Computed values

Crystal & System & Method & Remark & Energy of the solute at its most stable segregation site minus that on a substitutional site in bulk NiAl [eV] \\
\hline
Σ5 (210)[001] symmetric tilt coincidence-site-lattice boundary in CsCl-type NiAl with Cl occupying the Ni site & area per solute atom of 0.73 nm² & RPBE & not checked against measurements & -1.19 \\